We ran vdW-DF3-opt2 on Sc3Co2Si4 (C2/m) and found that its density of states within about 0.2 eV of the Fermi level is 0.611 states/eV per atom.

We ran r2SCAN+D3(BJ) on monoclinic BiSb3S2Se2Te2 (No. 8) and found that its density is 6.111 g/cm³, its mean distance to the nearest neighbour is 2.832 Å, its lattice constant a is 19.80 Å, its lattice constant b is 4.092 Å, its lattice constant c is 7.092 Å and its β of the conventional cell is 96.08 °.

We ran r2SCAN on K substituting for Ti in B11 TiAg (P4/nmm) (1 in 16) and found that its substitution energy is 4.7 eV.

We ran r2SCAN on Zr replacing Nb in L12 NbRu3 (No. 221) (25% Zr) and found that its lattice constant a is 3.890 Å, its mean distance from the doped site to its 12 nearest neighbours is 2.809 Å and its change in volume per atom is 1.470 %.

We ran r2SCAN on a neutral Sb-site vacancy in tetragonal Ag6SnSb (No. 123) (32-atom cell) and found that its density of states within about 0.4 eV of the Fermi level is 0.283 states/eV per atom.

When Br replacing S (3-fold site) in lacunar spinel Ti4GaS8 (12.5% Br) is calculated with r2SCAN, the density of states within about 0.4 eV of the Fermi level is 0.669 states/eV per atom.

We ran r2SCAN on the (110) surface of Ta2MoCo (P4/mmm) (8.9 Å film) and found that its work function is 4.6 eV.

We ran PBEsol on tetragonal AgCu4Zn5 (No. 123) and found that its volume is 13 Å³/atom.

We ran PET-OMAD-S (machine-learned potential) on CaRuRhC2 (I-4m2) and found that its shear modulus (Hill average) is 58.20 GPa, its Young's modulus (Hill average) is 151.3 GPa, its elastic constant C11 is 307.6 GPa, its elastic constant C12 is 160.8 GPa, its elastic constant C13 is 50.19 GPa and its elastic constant C33 is 140.0 GPa.

When Ba replacing K (site 2 of 2) in orthorhombic K2Li4AsSb (No. 25) (1 in 8) is calculated with r2SCAN+rVV10, the net spin moment of the cell is 0.927 μB and the largest spin moment on one atom is 0.168 μB.

We ran PBEsol+DMFT on Mn replacing Co in tetragonal CaCo2BP (No. 107) (1 in 10) and found that its largest lasting moment of a d shell in the paramagnet is 0.391 μB and its largest instantaneous moment of a d shell is 1.903 μB.

We ran r2SCAN on a (110) slab of tetragonal La5YAg4 (No. 123) (5.3 Å film) (remark: doubtful) and found that its density of states within about 0.2 eV of the Fermi level is 1.441 states/eV per atom.

When tetragonal NdGa6 (No. 125) is calculated with PBEsol, the density of states within about 0.4 eV of the Fermi level is 1.043 states/eV per atom, the spin polarisation near the Fermi level is 73.61 % and the largest spin moment on one atom is 3.279 μB.

When S replacing N (site 2 of 5) in rhombohedral Hf3ZrTiN5 (No. 160) (1 in 20) is calculated with PET-OMat-S (machine-learned potential), the substitution energy is 3.0 eV.

We ran PET-MAD-S 1.6 (machine-learned potential) on orthorhombic Sc2RhPd (No. 71) and found that its volume is 17 Å³/atom.

When S replacing Bi in hexagonal LiBaBi (No. 194) (1 in 8) is calculated with PBEsol, the calculated widest gap near the Fermi level is 0.546 eV and the calculated gap between filled and empty levels is 0.000 eV.

When Ni replacing Zn (site 4 of 5) in orthorhombic Sr2PtZn7 (No. 21) (1 in 21) is calculated with HSE06, the density of states within about 0.4 eV of the Fermi level is 0.420 states/eV per atom.

When rhombohedral MgAu4Zn2Al (No. 166) is calculated with PBEsol, the density of states within about 0.4 eV of the Fermi level is 0.255 states/eV per atom.

We ran BEEF-vdW on the (11-20) surface of Pt2NiAg (R-3m) (8.2 Å film) and found that its net magnetic moment is 0.4 μB/atom.

When a (100) slab of tetragonal CaPdNiP2 (No. 119) (8.0 Å film) is calculated with HSE06 (remark: doubtful: it includes the strain energy of another functional's geometry), the surface energy is 1.1 J/m2.

We ran vdW-DF-C09 on trigonal CsTlTaCl6 (No. 156) (remark: doubtful: the cell and its end members may not have kept one structure) and found that its energy of mixing from Cs2TaCl6 and Tl2TaCl6 in the P-3m1 structure is 3.584 meV/atom.

We ran HSE06 on the (100) surface of K2MgGeS4 (I-42m) (3.8 Å film) and found that its calculated band gap is 3.8 eV.

We ran r2SCAN on Ta replacing Nb (4-fold site) in monoclinic Nb3S (No. 5) (1 in 24) and found that its density of states within about 0.4 eV of the Fermi level is 0.578 states/eV per atom.

We ran r2SCAN on a (0001) slab of rhombohedral Ti2Pt3Zn2 (No. 166) (6.6 Å film) and found that its work function is 4.5 eV.